* ZrIrCoAl (F-43m): r2SCAN meta-GGA magnetic moment 0.25 μB per atom
* Y2Hf2GeSi (P4mm), on the lattice of Y2Ti2GeSi: DFT (PBEsol) resistivity from phonons at 300 K (in the basal plane) 42.36 μΩ cm, resistivity from phonons at 300 K (along c) 125.8 μΩ cm, electron-phonon coupling constant λ 0.569, electrons' mean free path at 300 K 3.080 nm
* In3GaAs4 (Amm2): r2SCAN+D3(BJ)-ATM volume 26.7 Å³ per atom
* MgV2S6 (C2/m): DFT (PBEsol) hole mass (harmonic mean over directions) 1.005 m_e, shear modulus (Hill average) 15.60 GPa, Young's modulus (Hill average) 40.02 GPa, highest zone-centre vibration of the computed cell 536.1 cm⁻¹, Poisson's ratio (Hill average) 0.283, longitudinal speed of sound in a polycrystal 4.407 km/s
* Cu2CdSnTe2S2 (Fmm2): r2SCAN meta-GGA mean distance from S to its 4 nearest neighbours 2.441 Å
* Sc4SiSe3 (I4/mmm), ε_[100] = +1%, uniaxial: r2SCAN meta-GGA volume 20.6 Å³ per atom
* ordered In0.8Al0.2As0.4Sb0.6 (Imm2): r2SCAN meta-GGA (remark: without LO-TO splitting) highest zone-center phonon 319 cm⁻¹
* ordered WSi0.5Ge0.5 (Pmmm), keeping the Ti2SiGe lattice: DFT (PBEsol) density of states within about 0.2 eV of the Fermi level 0.749 states/eV per atom, mean Fermi velocity 5.260 10⁵ m/s, Drude plasma energy (mean over directions) 7.898 eV, resistivity times mean free path, ρλ (mean over directions) 5.595 10⁻¹⁶ Ω m²